Relaxed structures from a DFT study of S on Sb's site at the Ga core of the 90° Shockley partial in GaSb (F-43m)

They can include metastable forms and reference structures, such as a clean host or a free molecule. Learned potentials proposed many of the starting structures, and made any amorphous part.

The defect in the dipole's cell (Ga288SSb287, charge +1), relaxed in r2SCAN:
576
Lattice="21.2393 -21.3152 0.0118 23.7565 21.3152 -0.032 0 0 17.3492" pbc="T T T"
Sb 22.129 -18.204 0.007
Ga 24.607 -17.32 0.009
Sb 16.976 -14.635 0.01
Ga 19.486 -13.748 0.013
Ga 26.955 -13.717 0.003
Sb 11.88 -11.088 0.021
Sb 19.447 -11.086 0.009
Sb 26.923 -11.077 -0.002
Ga 21.957 -10.207 0.005
Sb 21.987 -7.547 0.006
Ga 24.495 -6.657 0.001
Ga 31.921 -6.704 0.015
Ga 9.289 -6.604 0.008
Ga 16.986 -6.645 0
Sb 31.969 -4.053 0.015
Sb 24.612 -3.996 0.001
Sb 9.201 -3.916 0.033
Ga 4.144 -3.104 0.044
Ga 19.657 -3.107 -0.001
Ga 27.123 -3.099 -0.007
Sb 20.003 -0.46 -0.002
Ga 1.277 0.461 0.002
Sb 22.851 3.104 -0.004
Sb 38.353 3.065 0.006
Sb 15.5 3.219 -0.002
Ga 17.983 4.046 -0.001
Ga 25.376 4.011 -0.005
Ga 40.849 4.021 -0.01
Sb 33.097 6.606 0.024
Sb 18.059 6.68 0.002
Sb 25.498 6.669 -0.003
Ga 28.02 7.549 0.001
Ga 35.627 7.528 -0.005
Ga 20.545 7.561 -0.005
Sb 20.574 10.208 0
Sb 28.062 10.215 -0.001
Ga 15.605 11.038 0.023
Ga 23.061 11.109 -0.008
Ga 30.579 11.098 0.011
Sb 23.027 13.765 -0.011
Sb 30.552 13.773 0.001
Ga 18.054 14.57 -0.015
Ga 25.52 14.658 -0.01
Sb 25.408 17.316 -0.014
Ga 20.405 18.181 -0.016
Sb 3.849 -0.447 0.088
Ga 33.073 3.911 0.069
Sb 15.583 13.676 0.066
Ga 34.47 -3.262 0.188
Ga 14.912 0.66 0.326
Sb 34.991 -0.682 0.696
Ga 12.619 0.662 1.353
Sb 37.631 -0.657 1.918
Sb 13.23 -3.863 2.012
Sb 11.864 3.155 2.026
Sb 28.194 -14.642 2.142
Sb 30.627 -11.105 2.14
Ga 13.174 -6.551 2.095
Ga 15.861 -3.043 2.14
Sb 31.106 -0.499 2.121
Sb 23.725 -0.445 2.148
Ga 26.277 0.46 2.092
Ga 42.54 0.474 2.126
Ga 7.024 4.029 2.11
Ga 14.28 4.144 2.131
Ga 9.416 7.583 2.091
Sb 23.816 20.861 2.137
Sb 18.394 -18.192 2.176
Ga 20.883 -17.293 2.181
Sb 20.756 -14.641 2.175
Ga 15.658 -13.793 2.18
Ga 23.25 -13.76 2.168
Sb 15.652 -11.104 2.172
Sb 23.206 -11.104 2.167
Ga 33.127 -10.292 2.156
Ga 10.618 -10.15 2.189
Ga 18.177 -10.206 2.18
Ga 25.694 -10.204 2.17
Sb 33.116 -7.665 2.163
Sb 25.718 -7.553 2.169
Sb 18.213 -7.533 2.186
Sb 10.628 -7.445 2.177
Ga 20.743 -6.658 2.176
Ga 28.212 -6.675 2.159
Sb 5.45 -3.981 2.209
Sb 20.866 -3.995 2.182
Sb 28.305 -4.019 2.161
Ga 38.007 -3.273 2.168
Ga 30.799 -3.157 2.186
Ga 23.394 -3.095 2.166
Sb 16.391 -0.426 2.232
Ga 18.89 0.447 2.195
Sb 4.585 3.097 2.179
Sb 19.141 3.101 2.17
Sb 26.634 3.106 2.151
Ga 36.935 3.862 2.167
Ga 21.639 3.999 2.167
Ga 29.205 3.968 2.16
Sb 29.294 6.644 2.162
Sb 36.885 6.573 2.156
Sb 21.758 6.654 2.165
Sb 14.348 6.753 2.166
Ga 31.839 7.506 2.205
Ga 16.844 7.558 2.172
Ga 24.257 7.56 2.165
Sb 16.854 10.19 2.186
Sb 24.3 10.219 2.165
Sb 31.867 10.204 2.179
Ga 19.331 11.086 2.169
Ga 26.805 11.111 2.166
Sb 19.294 13.733 2.168
Sb 26.783 13.774 2.164
Ga 21.767 14.637 2.16
Ga 29.289 14.671 2.177
Sb 21.657 17.291 2.151
Ga 24.124 18.199 2.151
Ga 35.59 -6.818 2.275
Ga 7.946 -3.022 2.256
Ga 5.076 0.463 2.275
Sb 34.288 3.011 2.291
Sb 35.564 -4.187 2.376
Sb 7.651 -0.361 2.373
Ga 33.551 0.444 2.612
Sb 12.664 -0.386 3.878
Ga 12.075 -2.977 4.232
Sb 41.248 -0.461 4.236
Ga 29.872 0.447 4.241
Ga 38.667 0.455 4.197
Ga 10.665 4.112 4.225
Sb 10.656 6.738 4.247
Sb 24.483 -14.654 4.342
Sb 16.973 -14.649 4.342
Ga 19.484 -13.76 4.342
Ga 26.964 -13.778 4.328
Sb 19.449 -11.099 4.341
Sb 26.912 -11.131 4.329
Ga 29.391 -10.255 4.315
Ga 14.394 -10.157 4.33
Ga 21.958 -10.217 4.336
Sb 21.991 -7.558 4.337
Sb 29.384 -7.623 4.327
Sb 14.41 -7.464 4.305
Ga 31.884 -6.852 4.331
Ga 24.494 -6.659 4.335
Sb 31.884 -4.235 4.329
Sb 24.61 -4.003 4.331
Ga 19.621 -3.086 4.347
Ga 27.115 -3.109 4.327
Sb 27.382 -0.454 4.302
Ga 1.25 0.461 4.332
Sb 15.43 3.1 4.274
Sb 22.863 3.103 4.331
Sb 38.322 3.099 4.319
Sb 8.2 3.229 4.32
Ga 17.918 3.983 4.332
Ga 25.39 4.005 4.322
Ga 40.846 4.006 4.305
Sb 18.032 6.636 4.339
Sb 25.512 6.669 4.327
Ga 20.521 7.53 4.332
Ga 35.627 7.514 4.335
Ga 13.129 7.6 4.333
Ga 28.035 7.559 4.327
Sb 13.121 10.222 4.338
Sb 20.558 10.182 4.332
Sb 28.086 10.233 4.328
Ga 23.043 11.089 4.334
Ga 30.608 11.14 4.339
Sb 23.009 13.746 4.331
Sb 30.619 13.828 4.334
Ga 18.057 14.596 4.346
Ga 25.497 14.637 4.329
Sb 25.382 17.293 4.322
Ga 20.413 18.201 4.314
Sb 22.126 -18.203 4.352
Ga 24.597 -17.3 4.358
Sb 11.879 -11.097 4.353
Ga 16.958 -6.607 4.352
Ga 9.383 -6.497 4.363
Sb 39.222 -4.071 4.361
Sb 17.046 -3.935 4.362
Sb 9.41 -3.786 4.37
Ga 4.108 -3.124 4.361
Sb 3.754 -0.466 4.363
Sb 19.979 -0.439 4.417
Ga 15.149 0.431 4.389
Ga 22.532 0.453 4.354
Sb 30.434 3.063 4.357
Sb 33.091 6.596 4.406
Ga 15.622 11.031 4.364
Sb 15.607 13.658 4.405
Ga 34.294 -3.29 4.542
Ga 33.057 3.898 4.466
Ga 8.791 0.67 4.677
Sb 33.806 -0.695 5.067
Ga 11.069 0.652 5.692
Sb 31.153 -0.67 6.261
Sb 37.684 -0.501 6.435
Ga 42.495 0.458 6.421
Sb 11.816 3.14 6.367
Ga 9.429 7.577 6.435
Sb 18.359 -18.204 6.514
Ga 20.854 -17.305 6.517
Sb 20.741 -14.65 6.516
Sb 28.191 -14.616 6.518
Ga 23.236 -13.765 6.513
Ga 15.706 -13.74 6.511
Sb 15.675 -11.069 6.496
Sb 23.192 -11.11 6.51
Sb 30.634 -11.103 6.482
Ga 33.121 -10.252 6.518
Ga 10.621 -10.166 6.524
Ga 18.198 -10.196 6.508
Ga 25.685 -10.227 6.498
Sb 25.701 -7.576 6.504
Sb 33.113 -7.626 6.528
Sb 10.632 -7.469 6.526
Sb 18.23 -7.533 6.503
Ga 20.756 -6.658 6.505
Ga 28.194 -6.714 6.499
Ga 13.168 -6.554 6.495
Sb 28.256 -4.07 6.502
Sb 5.428 -4.009 6.513
Sb 20.878 -4 6.501
Sb 13.217 -3.863 6.484
Ga 30.746 -3.273 6.479
Ga 37.969 -3.167 6.51
Ga 23.405 -3.1 6.501
Ga 7.917 -3.047 6.513
Sb 23.744 -0.452 6.513
Ga 26.254 0.476 6.492
Sb 4.591 3.112 6.51
Sb 19.12 3.091 6.504
Sb 26.613 3.12 6.502
Ga 14.302 4.006 6.46
Ga 21.632 3.986 6.496
Ga 29.165 4.004 6.496
Ga 37.042 3.994 6.528
Ga 7.035 4.066 6.519
Sb 21.753 6.647 6.5
Sb 14.329 6.654 6.481
Sb 29.278 6.668 6.505
Sb 36.95 6.665 6.504
Ga 16.816 7.524 6.508
Ga 24.257 7.544 6.496
Ga 31.816 7.543 6.542
Sb 16.843 10.165 6.531
Sb 24.298 10.204 6.499
Sb 31.859 10.224 6.517
Ga 19.325 11.056 6.502
Ga 26.803 11.092 6.498
Sb 19.299 13.702 6.5
Sb 26.773 13.755 6.494
Ga 21.761 14.641 6.497
Ga 29.277 14.648 6.494
Sb 21.655 17.299 6.489
Ga 24.124 18.204 6.489
Sb 23.8 20.866 6.464
Ga 35.6 -6.802 6.579
Sb 35.573 -4.171 6.648
Ga 15.811 -3.005 6.554
Sb 7.339 -0.431 6.616
Ga 4.86 0.454 6.561
Ga 18.672 0.451 6.58
Sb 34.523 3.063 6.636
Sb 16.068 -0.347 6.735
Ga 35.25 0.491 6.943
Sb 11.065 -0.415 8.2
Ga 30.136 0.45 8.543
Ga 10.683 4.094 8.55
Sb 14.443 -7.511 8.643
Ga 11.713 -3.005 8.554
Sb 27.549 -0.457 8.594
Sb 41.406 -0.464 8.637
Ga 38.917 0.439 8.56
Sb 30.471 3.093 8.636
Sb 10.648 6.718 8.602
Ga 13.133 7.558 8.644
Sb 22.117 -18.207 8.685
Ga 24.587 -17.303 8.679
Sb 24.488 -14.65 8.68
Sb 16.976 -14.636 8.686
Ga 19.486 -13.749 8.689
Ga 26.957 -13.725 8.675
Sb 11.878 -11.084 8.702
Sb 19.447 -11.086 8.684
Sb 26.924 -11.082 8.673
Ga 14.405 -10.19 8.67
Ga 21.957 -10.207 8.681
Ga 29.415 -10.212 8.653
Sb 29.431 -7.567 8.668
Sb 21.987 -7.547 8.681
Ga 24.495 -6.657 8.673
Ga 31.922 -6.704 8.69
Ga 9.3 -6.619 8.694
Ga 16.984 -6.644 8.676
Sb 31.971 -4.053 8.69
Sb 39.212 -4.101 8.655
Sb 9.213 -3.955 8.692
Sb 17.103 -3.984 8.669
Sb 24.611 -3.996 8.674
Ga 4.141 -3.109 8.69
Ga 19.655 -3.107 8.675
Ga 27.122 -3.099 8.667
Sb 20 -0.46 8.679
Ga 1.229 0.452 8.707
Ga 22.516 0.456 8.659
Sb 8.268 3.111 8.659
Sb 22.849 3.102 8.671
Sb 38.353 3.066 8.683
Sb 15.514 3.234 8.671
Ga 33.074 3.912 8.744
Ga 25.374 4.009 8.67
Ga 40.85 4.019 8.668
Ga 17.993 4.055 8.674
Sb 33.097 6.607 8.699
Sb 18.064 6.687 8.678
Sb 25.496 6.666 8.672
Ga 28.019 7.546 8.677
Ga 35.626 7.532 8.673
Ga 20.549 7.563 8.671
Sb 13.127 10.183 8.655
Sb 20.573 10.209 8.676
Sb 28.061 10.21 8.674
Ga 15.611 11.047 8.698
Ga 23.059 11.106 8.667
Ga 30.578 11.094 8.687
Sb 15.586 13.683 8.741
Sb 23.021 13.762 8.665
Sb 30.555 13.763 8.67
Ga 18.057 14.574 8.66
Ga 25.511 14.653 8.663
Sb 25.405 17.31 8.656
Ga 20.406 18.184 8.661
Sb 3.767 -0.455 8.767
Ga 8.608 0.44 8.772
Ga 34.471 -3.262 8.863
Ga 14.949 0.676 9.011
Sb 34.994 -0.681 9.37
Ga 12.654 0.678 9.993
Sb 37.632 -0.657 10.594
Sb 13.227 -3.855 10.679
Sb 11.878 3.162 10.686
Sb 28.192 -14.631 10.827
Sb 15.652 -11.104 10.847
Sb 23.205 -11.104 10.846
Sb 30.629 -11.105 10.818
Ga 33.128 -10.291 10.832
Ga 25.692 -10.202 10.841
Sb 33.116 -7.665 10.839
Sb 25.717 -7.551 10.841
Ga 28.212 -6.675 10.834
Ga 13.174 -6.543 10.774
Sb 28.305 -4.018 10.836
Ga 38.008 -3.273 10.844
Ga 23.394 -3.095 10.841
Ga 15.858 -3.044 10.818
Sb 31.106 -0.499 10.794
Sb 23.725 -0.445 10.824
Ga 26.277 0.46 10.766
Ga 42.541 0.474 10.83
Sb 4.588 3.102 10.832
Sb 19.143 3.102 10.846
Sb 26.634 3.107 10.826
Ga 36.935 3.863 10.843
Ga 7.025 4.044 10.797
Ga 21.641 4 10.843
Ga 29.205 3.968 10.835
Ga 14.288 4.154 10.803
Sb 29.294 6.645 10.838
Sb 36.885 6.574 10.832
Sb 21.76 6.655 10.841
Sb 14.352 6.76 10.839
Ga 9.417 7.584 10.768
Ga 16.848 7.563 10.848
Ga 24.258 7.56 10.841
Sb 24.301 10.219 10.84
Ga 19.332 11.088 10.845
Ga 26.806 11.112 10.839
Sb 19.295 13.735 10.845
Sb 26.784 13.775 10.835
Ga 21.768 14.639 10.836
Ga 29.29 14.673 10.838
Sb 21.658 17.292 10.827
Ga 24.125 18.2 10.823
Sb 18.394 -18.192 10.858
Ga 20.883 -17.293 10.858
Sb 20.756 -14.641 10.853
Ga 15.658 -13.793 10.855
Ga 23.249 -13.76 10.85
Ga 18.178 -10.207 10.855
Ga 10.618 -10.145 10.877
Sb 18.213 -7.534 10.861
Sb 10.629 -7.438 10.868
Ga 20.743 -6.658 10.851
Sb 5.451 -3.98 10.863
Sb 20.866 -3.995 10.857
Ga 30.8 -3.157 10.86
Ga 7.947 -3.022 10.889
Sb 16.394 -0.429 10.924
Ga 18.891 0.447 10.881
Ga 5.075 0.466 10.901
Ga 31.839 7.508 10.882
Sb 16.856 10.193 10.862
Sb 31.868 10.207 10.856
Sb 23.817 20.862 10.858
Ga 35.59 -6.818 10.95
Sb 34.289 3.011 10.967
Sb 35.564 -4.186 11.052
Sb 7.644 -0.371 11.117
Ga 33.552 0.444 11.285
Sb 12.624 -0.357 12.537
Ga 12.086 -2.952 12.9
Sb 41.236 -0.464 12.922
Ga 29.873 0.447 12.915
Ga 38.659 0.454 12.877
Sb 15.431 3.105 12.947
Ga 10.65 4.068 12.887
Sb 10.644 6.704 12.919
Sb 22.138 -18.202 13.03
Ga 24.615 -17.318 13.026
Sb 24.488 -14.665 13.021
Sb 16.972 -14.649 13.018
Ga 19.484 -13.759 13.018
Ga 26.957 -13.759 13
Sb 11.882 -11.099 13.031
Sb 19.45 -11.099 13.016
Sb 26.908 -11.117 13.005
Ga 29.392 -10.254 12.991
Ga 14.395 -10.157 13.005
Ga 21.959 -10.216 13.013
Sb 21.992 -7.558 13.012
Sb 29.384 -7.622 13.002
Sb 14.413 -7.463 12.978
Ga 31.884 -6.851 13.006
Ga 24.494 -6.658 13.009
Ga 16.961 -6.608 13.028
Sb 31.884 -4.234 13.004
Sb 39.221 -4.075 13.038
Sb 24.611 -4.002 13.005
Sb 17.048 -3.936 13.036
Sb 9.407 -3.721 13.034
Ga 4.113 -3.114 13.008
Ga 19.623 -3.086 13.022
Ga 27.115 -3.109 13.001
Sb 27.383 -0.454 12.976
Ga 1.301 0.468 13.04
Ga 22.537 0.454 13.032
Sb 22.865 3.105 13.007
Sb 30.434 3.063 13.032
Sb 38.322 3.098 12.995
Sb 8.176 3.177 13.007
Ga 17.921 3.986 13.008
Ga 25.392 4.008 12.998
Ga 40.845 4.007 12.983
Sb 18.034 6.639 13.015
Sb 25.514 6.673 13.002
Ga 20.523 7.533 13.008
Ga 35.628 7.513 13.012
Ga 13.116 7.583 13.006
Ga 28.038 7.565 13.002
Sb 13.114 10.208 13.013
Sb 20.562 10.185 13.008
Sb 28.089 10.241 13.003
Ga 15.615 11.023 13.039
Ga 23.047 11.095 13.009
Ga 30.612 11.148 13.015
Sb 23.016 13.752 13.006
Sb 30.622 13.845 13.002
Ga 18.054 14.592 13.022
Ga 25.507 14.646 13.001
Sb 25.387 17.302 12.993
Ga 20.413 18.199 12.991
Ga 9.377 -6.467 13.054
Sb 3.84 -0.454 13.05
Sb 19.985 -0.44 13.097
Ga 15.123 0.441 13.065
Ga 33.056 3.898 13.142
Sb 33.092 6.595 13.081
Sb 15.603 13.652 13.081
Ga 34.293 -3.29 13.217
Ga 8.738 0.585 13.464
Sb 33.803 -0.696 13.741
Ga 11.058 0.618 14.416
Sb 31.152 -0.671 14.935
Sb 11.802 3.119 15.04
Sb 13.218 -3.861 15.15
Sb 37.671 -0.504 15.108
Ga 42.498 0.46 15.095
Ga 14.294 3.991 15.134
Ga 9.437 7.574 15.108
Sb 23.811 20.865 15.14
Sb 18.365 -18.202 15.188
Ga 20.862 -17.303 15.191
Sb 20.743 -14.648 15.191
Sb 28.191 -14.585 15.188
Ga 23.24 -13.769 15.187
Ga 15.706 -13.74 15.185
Sb 15.676 -11.069 15.169
Sb 23.193 -11.113 15.185
Sb 30.637 -11.106 15.156
Ga 33.121 -10.253 15.193
Ga 10.62 -10.161 15.199
Ga 18.199 -10.196 15.183
Ga 25.682 -10.221 15.175
Sb 25.7 -7.572 15.179
Sb 33.112 -7.628 15.203
Sb 10.633 -7.458 15.201
Sb 18.233 -7.534 15.178
Ga 20.758 -6.658 15.18
Ga 28.193 -6.712 15.173
Ga 13.173 -6.552 15.167
Sb 28.255 -4.069 15.177
Sb 20.88 -4.001 15.175
Sb 5.421 -3.939 15.189
Ga 30.745 -3.273 15.153
Ga 37.966 -3.17 15.184
Ga 23.407 -3.101 15.176
Ga 7.911 -2.98 15.192
Ga 15.815 -3.004 15.227
Sb 23.75 -0.453 15.188
Ga 5.021 0.43 15.245
Ga 26.259 0.477 15.167
Sb 4.631 3.096 15.184
Sb 19.121 3.092 15.18
Sb 26.615 3.121 15.177
Ga 21.634 3.991 15.172
Ga 29.166 4.005 15.17
Ga 37.041 3.992 15.202
Ga 7.044 4.11 15.174
Sb 14.319 6.641 15.156
Sb 21.759 6.653 15.175
Sb 29.279 6.67 15.18
Sb 36.951 6.662 15.178
Ga 16.808 7.517 15.183
Ga 31.817 7.545 15.216
Ga 24.264 7.556 15.171
Sb 16.839 10.159 15.205
Sb 24.311 10.22 15.173
Sb 31.86 10.228 15.191
Ga 19.322 11.053 15.177
Ga 26.819 11.118 15.172
Sb 19.299 13.699 15.175
Sb 26.798 13.79 15.168
Ga 21.763 14.64 15.171
Ga 29.314 14.69 15.168
Sb 21.659 17.299 15.164
Ga 24.13 18.204 15.164
Ga 35.599 -6.805 15.254
Sb 35.571 -4.174 15.323
S 7.346 -0.421 15.318
Ga 18.669 0.453 15.253
Sb 34.522 3.063 15.311
Sb 16.057 -0.345 15.404
Ga 35.242 0.49 15.619
Sb 11.041 -0.449 16.878
Ga 11.724 -3.034 17.232
Ga 30.137 0.45 17.218
Ga 38.909 0.438 17.228
Ga 10.669 4.059 17.228
Ga 14.407 -10.191 17.343
Ga 29.416 -10.212 17.325
Sb 29.43 -7.567 17.342
Sb 14.446 -7.513 17.314
Sb 39.21 -4.104 17.329
Sb 17.105 -3.984 17.342
Sb 27.55 -0.457 17.269
Sb 41.394 -0.468 17.299
Ga 8.554 0.396 17.33
Ga 22.519 0.457 17.331
Sb 8.238 3.08 17.291
Sb 30.472 3.093 17.31
Sb 10.637 6.692 17.277
Ga 13.123 7.541 17.321
Sb 13.121 10.171 17.329
Sb 24.496 -14.661 17.351
